Calculated properties

| Compound | Symmetry | Method | Result |
|---|---|---|---|
| Bi5SbSe2Te7 | P3m1, No. 156 | r²SCAN+rVV10 | volume 33.2 Å³ per atom |
| rhombohedral Al4C3 | R-3m | revPBE | lowest optical phonon at the zone centre (negative if imaginary) 166.0 cm⁻¹ |